DFT results

crystal, space group, functional, reflectivity at 450 nm [%], reflectivity at 550 nm [%], reflectivity at 633 nm [%], reflectivity at 650 nm [%]
MgHf2Nb3N6, C2/m, r2SCAN, 52, 52, 64, 65
La2Cu2AsO2Se, P4mm, r2SCAN, 24, 22, 18, 17
La3Al2Ge4, C2/m, r2SCAN, 42, 49, 59, 60
Ca2Au3, Immm, r2SCAN, 46, 57, 64, 63